Simulation summary

Crystal; Symmetry; System; Functional; Remark; Result
amorphous Al2O3 film on amorphous SiO2; -; "O atom (bonded to 3 Si at 1.70 to 1.83 Å; 4.1 Å from the defect's centre; 2.0 Å into the amorphous SiO2 from the interface) at an O vacancy (charge +2; 3.1 Å into the amorphous SiO2 from the interface) in a stack"; r2SCAN ΔSCF on HSE06 geometries; "atoms' shifts narrowly missed their lab check; one small model of the interface; atoms move off their sites; includes this model's interface dipole"; core-level O 1s binding-energy shift (relative to the mean line inside the amorphous Al2O3 without the defect) 3.43 eV
3C-SiC; -; substitutional vanadium on the silicon site, 3C polytype, charge 0, spin 1/2, about D2d symmetry, nucleus: Si with 4 C at 1.88 to 1.89 Å, 3.09 Å from the atom with the most spin, mean of 4 alike; DD-PBE0 on HSE06 geometries; -; net spin on the atom (in its Voronoi cell) 0.000 electrons
am-HfO2 with a surface OH concentration of 6.7 per nm²; -; "C atom (in C12H33HfN4; bonded to 2 H, N and C; C-N 1.48 Å, C-C 1.51 Å) of reacted Hf(NEtMe)4 (turned into C12H33HfN4 (with H from the slab, on O)), 0.42 nm⁻² coverage"; r2SCAN+rVV10; "one small patch, and a learned potential made the glass; other products may be lower"; "shortest bond length C-H 1.09 Å; longest bond length C-H 1.10 Å; height above the adsorbate-free surface's top heavy atom 1.2 Å"
polar orthorhombic HfO2 (space group 29) with cation-site Gd at 6.25% and compensating O vacancies on 1.56% of the O sublattice; -; epitaxially strained to the (111) plane of the polar phase at +3% biaxial strain, in its own lowest-energy orientation, single Hf30Gd2O63 SQS; r2SCAN meta-GGA; not checked against measurements; energy relative to the polar Pca21 film 0.0 meV per formula unit
reaction Ti(CH3CH(CH3)O)3* → TiO(CH3CH(CH3)O)2* + CH3CHCH3* on N/Ti-terminated TiN(100); -; -; harmonic transition-state theory on r2SCAN+rVV10//rev-vdW-DF2; the same calculation in rev-vdW-DF2 missed its lab check on barriers; "log10 of the forward rate constant in s⁻¹ (200 °C) 6.0; log10 of the forward rate constant in s⁻¹ (300 °C) 7.2; log10 of the forward rate constant in s⁻¹ (400 °C) 8.1; log10 of the backward rate constant in s⁻¹ (300 °C, per site at unit coverages) -1.3"
non-crystalline In–Ga–Zn oxide with [In]:[Ga]:[Zn] = 1:2:1; -; O atom (neighbours Ga at 1.84 Å (which has 4 O), Zn at 1.93 Å (4 O), Zn at 1.96 Å (4 O)), pristine, quenched model 8, 1 eV broadening, energies calibrated against the measured ZnO peak; r2SCAN with a full core hole; "not checked against measurements; a learned potential made the glass"; "peak cross-section of the O K-edge absorption (1st of 3 peaks) 1.17 Mb; peak cross-section of the O K-edge absorption (2nd of 3 peaks) 0.89 Mb; peak cross-section of the O K-edge absorption (3rd of 3 peaks) 0.45 Mb"
Mo_Zn-doped MgZnO2 (Pmc21) at 6.25% site fraction, 1.3×10²¹ Mo/cm³; -; ordered alloy, periodic array of neutral dopants, at the undoped r2SCAN lattice, site symmetry 1; r2SCAN meta-GGA; "not checked against measurements; another form is close in energy, and other methods may prefer it; dopant states pin the Fermi level, so the carrier count is an estimate"; change from spin-orbit coupling in the Fermi level's depth in the band (undoped host with as many electrons in rigid bands) 0.000 eV
transition state of the gas-phase silylation MgCp2 + SiH4 → Mg(SiH3)Cp + CpH; -; singlet PES; ωB97X-D3(BJ); -; "H-C distance (forming bond) 1.39 Å; H-C Mayer bond order (forming bond) 0.41"
Zn/Sn co-substituted wurtzite GaN with cation-site fractions of 25% Zn and 25% Sn; -; zero stress, one Ga24Zn12Sn12N48 special quasirandom structure (SQS); HSE06 hybrid DFT; not checked against measurements; longitudinal sound speed along c at open circuit 7.18 km/s
alpha-Al2O3; R-3c, #167; (Ca_Al + Ge_Al) complex, charge +2, spin 1, about C1 symmetry, nucleus: Ca with 6 O at 2.07 to 2.35 Å, part of the defect, 4.13 Å from the atom with the most spin; PBEsol on HSE06 geometries; the isotropic part lacks core polarization; "isotropic ⁴³Ca hyperfine coupling a -7.78 MHz; axial ⁴³Ca hyperfine coupling b (A∥ = a + 2b) -1.62 MHz"
wurtzite GaN; -; (Ca_Ga + F_i) complex, charge -1, spin 1/2, about C1 symmetry, nucleus: Ca with 1 F at 2.19 Å and 4 N at 2.22 to 2.40 Å, part of the defect, 2.4 Å from the atom with the most spin; r2SCAN on HSE06 geometries; the sign means little, as η is near 1; quadrupole coupling eQVzz/h of ⁴³Ca 3.74 MHz
an interstitial H2 molecule in amorphous In-Ga-Zn oxide (In:Ga:Zn = 4:1:1); -; -; HSE06 (relaxed in HSE06); "a learned potential made the glass; not checked against measurements"; standard deviation over sites beside voids of the lowest single-hop barrier (charge 0, H2 moves to another place) 0.68 eV
ZrF4(ad) + H(ad) → ZrF3(ad) + HF(ad) on Si-terminated ZrSi2(021), axes chosen so that c < a < b; -; -; rev-vdW-DF2; this method puts whole depositions too far uphill; reaction energy (each species adsorbed separately) 1.41 eV
Os2Al3; I4/mmm; O at a vacancy of Os near Os on Al's site, replacing one 4e Al atom; r2SCAN + defect scattering theory; "not checked against measurements; spin-orbit coupling would change it"; "residual resistivity in the dilute limit (averaged over directions) 82.3 μΩ cm per at.%; residual resistivity in the dilute limit (along a) 44.1 μΩ cm per at.%; residual resistivity in the dilute limit (along c) 159 μΩ cm per at.%"
anatase TiO2 co-doped with 1 In substituting for Ti and 1 interstitial H per 16 formula units; -; lowest-energy ordering sampled, stress-free Pm structure; r2SCAN+rVV10; not checked against measurements; "share of O in the valence band edge 0.96; share of Ti in the conduction band edge 0.97"
bilayer of GaSe-type GaInS2 (S-Ga-In-S from the bottom) on ZrS2 sliding from AbC AbbA to AbC BccB stacking; -; stacking sequence read from the bottom up, capital letters denote anions, lattice-matched by strain; optB86b-vdW; not checked against measurements; "lattice constant 3.688 Å; change in the electrostatic potential step (vacuum above minus below) -0.8 mV; switchable 2D polarization (half the magnitude of the change in the vertical dipole per area) 0.004 pC/m; peak interlayer shear stress (out of AbC AbbA stacking) 432 MPa"
bare W(110); -; "C atom (bonded to 3 H and C; one of 3 alike) of intact adsorbed GaEt3, coverage 0.88 per nm²"; PBEsol ΔSCF on r2SCAN+rVV10 geometries; "its lab check passed, but had no case like this; at best metastable, as a reacted form is lower"; core-level C 1s binding energy (from the Fermi level, calibrated to one measured line) 284.51 eV
Zn/F co-substituted anatase TiO2 with 1 Zn on the Ti sublattice and 2 F on the O sublattice per 16 f.u.; -; lowest-energy configuration found, relaxed to zero stress, space group P-4m2, parent anatase axes with a ≤ b; DFT-LDA; not checked against measurements; "lattice constant a 3.754 Å; lattice constant b 3.754 Å; lattice constant c 9.468 Å; volume per formula unit 33.36 Å³"
titanium incorporated on aluminum sites at the Σ9 symmetric tilt GB (plane (221), rotation axis [1-10]) in CsCl-type NiAl; -; GB solute coverage = 1.35 atoms nm⁻²; r2SCAN meta-GGA; "not checked against measurements; a lower structure may exist"; segregation energy from the same sort of site in bulk NiAl (negative if bound) (most stable site) -0.53 eV
Si3N4/GaN stack with interfaces on the polar GaN faces; -; "N atom (bonded to 2 H at 1.01 Å and 1 Si at 1.70 Å; bonded to the added H; 1.6 Å into the amorphous Si3N4 from the interface at the N face (000-1) of GaN) at interstitial H (charge +1; 1.9 Å into the amorphous Si3N4 from the interface at the N face (000-1) of GaN) in a stack"; PBEsol ΔSCF on HSE06 geometries; "atoms' shifts narrowly missed their lab check; one small model of the interface; includes this model's interface dipole"; "core-level N 1s binding-energy shift (relative to the mean line inside the GaN without the defect) 0.96 eV; initial-state part of the N 1s shift (relative to the mean line inside the GaN without the defect) -0.39 eV; final-state (screening) part of the N 1s shift (relative to the mean line inside the GaN without the defect) 1.35 eV"
In-O cleavage reaction in the wet etch of In silicate by aqueous HF2⁻ (model cluster In(OH)2(H2O)-OSi(OH)3); -; explicit solvation by 3 further H2O, 1 mol dm⁻³ etchant, mechanism in which the metal first coordinates the new ligand; ωB97M-V/C-PCM//B3LYP-D4; "this method missed its lab check; includes the metal's uptake of water; the metal may hold too few waters; forms with a further bridge, which can be much lower, were left out"; "Gibbs energy of the third intermediate relative to the separated reactants (with the bond whole and a new group other than water on the metal, 25 °C) -72.1 kJ/mol; Gibbs energy of the fourth transition state relative to the separated reactants (In-O breaks, 25 °C) -55.1 kJ/mol; Gibbs energy of the product complex relative to the separated reactants (25 °C) -77.1 kJ/mol"
beryllium interstitial in amorphous Ru37Ta37N26; -; initially placed in the largest voids and relaxed, averaged over sites; r2SCAN meta-GGA; a learned potential made the glass; "magnetic moment of Be (at rest) 0 μB; distance from Be to its nearest atom (at rest) 1.74 Å"
In-Zn-O in the amorphous phase (In:Zn at. ratio 2:1); -; "O atom (neighbours In at 2.10 Å (which has 5 O), In at 2.12 Å (4 O), Zn at 2.18 Å (4 O), In at 2.27 Å (5 O); 2.89 Å from the defect) at an O vacancy (charge 0; the missing O was bonded to 3 In and 1 Zn; nearest metals In at 1.2 Å, In at 2.2 Å, In at 2.4 Å, Zn at 2.6 Å and In at 3.6 Å), broadened by 1 eV, energy scale aligned to the experimental peak of ZnO"; LAK with a full core hole on r2SCAN geometries; "such values missed their lab check; a learned potential made the glass; it may ionize in a larger cell"; "onset of the O K-edge absorption (where the cross-section reaches 0.25 Mb) 531.34 eV; centroid of the O K-edge absorption (over 528 to 548 eV) 537.91 eV; peak energy of the O K-edge absorption (1st of 3 peaks) 533.2 eV; peak energy of the O K-edge absorption (2nd of 3 peaks) 538.3 eV; peak energy of the O K-edge absorption (3rd of 3 peaks) 546.2 eV"
non-crystalline In–Ga–Zn oxide with [In]:[Ga]:[Zn] = 2:1:3; -; "O atom (neighbours Zn at 1.92 Å (which has 4 O), Zn at 1.93 Å (4 O), In at 2.08 Å (5 O); 2.77 Å from the defect) at an O vacancy holding one H (charge -1; as H on metal; the missing O was bonded to 3 In and 1 Zn; nearest metals In at 2.0 Å, In at 2.1 Å, Zn at 2.4 Å, Zn at 3.2 Å and Zn at 3.2 Å)"; LAK on r2SCAN geometries; "such values missed their lab check; a learned potential made the glass; it may ionize in a larger cell; metals trap two of the electrons, and in HSE06 such forms are almost never as stable as charge +1; includes a lasting rearrangement of the glass"; "quadrupole coupling C_Q of ¹⁷O 3.58 MHz; field-gradient asymmetry η 0.79"